DFT results

HSE06 on r²SCAN+rVV10 geometries gives a 5-layer stack of WS2 in AbA CaC BcB CaC AcA stacking (site letters run upward through the stack, cations lowercase and anions uppercase) (remark: not checked against measurements) an atom-averaged electrostatic potential of layer 2 minus that of layer 1 (counting from the bottom) of 54.7 mV, an atom-averaged electrostatic potential of layer 3 minus that of layer 2 (counting from the bottom) of 49.5 mV, an atom-averaged electrostatic potential of layer 4 minus that of layer 3 (counting from the bottom) of -49.6 mV and an atom-averaged electrostatic potential of layer 5 minus that of layer 4 (counting from the bottom) of -6.7 mV.